Simulation summary

When a normal Ge–Ge bond plus 2 extra H atoms near the interface of GeO2 with Ge(001) (model 2) (depth in Ge = 0.0 Å, relative to interface 1) is calculated with r²SCAN (remark: one site in one model; one charge is only metastable; the passivant doesn't stay bonded at the defect; the defect moves or rebonds away from this site; the same calculation in HSE06 missed its lab check), the thermodynamic charge-state transition energy (+2/+1) from the top of the germanium valence band is -0.05 eV, the thermodynamic charge-state transition energy (+2/0) from the top of the germanium valence band is -0.24 eV and the thermodynamic charge-state transition energy (+1/0) from the top of the germanium valence band is -0.43 eV.

When N on the B site in c-boron nitride (charge +1, spin 1/2, about C3v symmetry, nucleus: N with 4 B at 1.55 to 1.57 Å, 2.4 Å from the atom with the most spin, mean of 3 alike) is calculated with HSE, the l = 1 component of the spin population in the atom's PAW sphere is 0.015 electrons.

We ran PBEsol (partly with r2SCAN force constants) + T-matrix and Boltzmann transport on a substitutional Ca impurity at the In site in bixbyite indium sesquioxide in #206 (In(C2) site, q = +1, without phonon-carrier scattering) (remark: the same calculation in r2SCAN missed its lab check on dopants that give free carriers; the defect's scattering is probably a little low) and found that its phonon thermal conductivity at 300 K and a defect density of 1 × 10¹⁷ cm⁻³ is 12.8 W/mK, its phonon heat conductivity for 1 × 10¹⁸ defects per cubic centimetre at 300 K is 12.8 W/mK, its κL at 300 K with 1 × 10¹⁹ defects/cm³ is 12.5 W/mK, its lattice thermal conductivity (LTC) with 1 × 10^20 defects/cm^3 at T = 300 K is 10.7 W/mK and its κ_lat(300 K) at a defect concentration of 1×10²¹ cm⁻³ is 6.09 W/mK.

When the etch step H(g) → H (on the site's neighbour Ge), with the surface's Si-Ge parted (the first reaction of H• near the Si-Ge back bond of (*Ge)2SiCl2; once the site has reacted with 1 Cl2) on Si0.5Ge0.5(100)-(2×1):Cl (one Cl per dimer atom) (near the site: one Ge that starts bonded to Si at 2.37, Si at 2.39, Si at 2.42 and Ge at 2.47 Å, 1.22 nm² cell) is calculated with rev-vdW-DF2//r2SCAN+rVV10 (remark: not checked against measurements; includes the strain of a crowded layer; one random arrangement of the alloy), the adsorption energy of the pre-reaction complex (negative if exothermic) is -0.07 eV and the product energy minus the sum of the isolated reactant energies is -1.20 eV.

We ran RPBE + a Boltzmann size-effect model on TiRuP (titanium ruthenium phosphide) in #189 (single-crystalline, (10-10) top surface, I ∥ [0001], specularity parameter p = 0 at all surfaces) (remark: not checked against measurements; its bulk resistivity comes from a calculation that missed its lab check; the phonons aren't converged; the lattice has imaginary phonons at 295 K in one or more functionals; the mean free path is too short for Boltzmann transport to be reliable) and found that its thin-film resistivity at 295 K and 5 nm thickness is 202 μΩ·cm, its thin-film resistivity at 295 K and 10 nm thickness is 200 μΩ·cm and its thin-film resistivity at 295 K and 20 nm thickness is 199 μΩ·cm.

We ran rev-vdW-DF2 on TaCl5 on Si-terminated TaSi2(10-12) with 3.9 preadsorbed N(CH3)2 per nm² (slab cell with a surface area of 1.53 nm²) (remark: this method missed its lab check on clean surfaces; it binds differently on the clean surface) and found that its weakening of adsorption relative to the clean surface (positive if weaker) is 1.16 eV.

When an N atom (bonded to 2 C and Ta) of intact adsorbed Ta(NtBu)(NEt2)3 on bare β-Si3N4(0001) (coverage 0.67 per nm²) is calculated with PBEsol ΔSCF on r2SCAN+rVV10 geometries (remark: its lab check passed, but had no case like this; the surface is metastable, as it has a lower form), the BE(N 1s) relative to E_vac of the surface prior to adsorption (single-line experimental calibration) is 404.35 eV and the binding energy offset of the nitrogen 1s photoemission peak from the substrate's own peak is 1.54 eV.

When H2O2-mediated Sc–O bond scission in the Sc2O3 model cluster Sc(OH)2(H2O)-OSc(OH)2(H2O) in water without cleavage of the etchant's O–O bond (3 additional explicit water molecules, 1 M etchant, pathway in which the metal first binds the incoming group) is calculated with PBE0-D3(BJ)/SMD//B3LYP-D4 (remark: this method missed its lab check; the change with temperature is unreliable; the metal has fewer neighbors than in many solids, so may react far more easily than its film; the metal may hold too few waters; ωB97M-V's barriers on metals are below measured ones; forms with a further bridge, which can be much lower, were left out), the lg(k/s⁻¹) per bond from Eyring theory at 80 °C and c(etchant) = 1 mol/L is 6.5.